DFT results

| compound | symmetry | method | B0 [GPa] |
|---|---|---|---|
| Nb4Mn4Ni4Zn3Ga | P-43m | MACE-MPA-0 (machine-learned potential) | 152 |